With r2SCAN+rVV10, we obtain for an isolated slab with 6 metal-atom layers built from bulk ferroelectric Pca21 ZrO2 in the (010) orientation (polar c axis, -3% in-plane biaxial strain, unpassivated) (remark: not checked against measurements) an in-plane stress along the cell's 4.93 Å edge (of the equally strained bulk crystal, positive if tensile) of -11.55 GPa, an in-plane stress perpendicular to the cell's 4.93 Å edge (of the equally strained bulk crystal, positive if tensile) of -12.65 GPa, an in-plane shear stress magnitude along the cell's 4.93 Å edge (of the equally strained bulk crystal) of 0.02 GPa, a surface stress along the cell's 4.93 Å edge (positive if tensile) of 4.06 N/m, a surface stress perpendicular to the cell's 4.93 Å edge (positive if tensile) of 5.98 N/m and a magnitude of the shear surface stress along the cell's 4.93 Å edge of 0.76 N/m.